## NdCr19O48 (R3), temperature: 150
r2SCAN+U results
Γ$_{4ph}$/Γ$_{total}$ of heat-carrying phonons at 150 K (r2SCAN+U, BTE): 19.0 %
mean free path at which the normalized cumulative κ$_{ph}$ reaches 0.5 at 150 K in r²SCAN+U BTE calculations: 59.4 nm